Formula  Space group  Method  Result
ThCr2Si2-type SrPd$_{2}$Sb$_{2}$  I4/mmm  r2SCAN meta-GGA  interband ε2 (0.5 eV) 22; interband ε2 (0.75 eV) 11; interband ε2 (1 eV) 8.3; interband ε2 (1.25 eV) 7.6; interband ε2 (1.5 eV) 10; interband ε2 (2 eV) 11
Sr2Pt3AuAs4  P-4m2  r2SCAN meta-GGA  interband ε2 (3 eV) 7.5; interband ε2 (5 eV) 7.5
Y3Pd4  R-3  r2SCAN meta-GGA  interband ε2 (3 eV) 11; interband ε2 (5 eV) 7.0
MgNbRh$_{2}$  Fm-3m  r2SCAN meta-GGA  interband ε2 (3 eV) 21; interband ε2 (5 eV) 8.6
Mg$_{2}$MnNbN$_{4}$  P2/m  r2SCAN meta-GGA  interband ε2 (0.5 eV) 1.8; interband ε2 (0.75 eV) 2.2; interband ε2 (1 eV) 3.4; interband ε2 (1.25 eV) 4.9; interband ε2 (1.5 eV) 3.4; interband ε2 (2 eV) 4.0
Mg3PdIn3  P63/mmc  r2SCAN meta-GGA  interband ε2 (0.5 eV) 119; interband ε2 (0.75 eV) 83; interband ε2 (1 eV) 59; interband ε2 (1.25 eV) 49; interband ε2 (1.5 eV) 32; interband ε2 (2 eV) 24
HfNiGe  Pnma  r2SCAN meta-GGA  interband ε2 (3 eV) 14; interband ε2 (5 eV) 9.6
MgZr$_{3}$  P4/mmm  r2SCAN meta-GGA  interband ε2 (3 eV) 14; interband ε2 (5 eV) 6.3
Sr2MgPd4As3  P-4m2  r2SCAN meta-GGA  interband ε2 (3 eV) 6.3; interband ε2 (5 eV) 5.3
Ta2Nb5W5  C2/m  r2SCAN meta-GGA  interband ε2 (3 eV) 20; interband ε2 (5 eV) 23
ScAuSn  P6$_{3}$mc  r2SCAN meta-GGA  interband ε2 (0.5 eV) 2.8; interband ε2 (0.75 eV) 11; interband ε2 (1 eV) 22; interband ε2 (1.25 eV) 17; interband ε2 (1.5 eV) 21; interband ε2 (2 eV) 24
TiVP$_{2}$  P-3m1  r2SCAN meta-GGA  interband ε2 (3 eV) 12; interband ε2 (5 eV) 11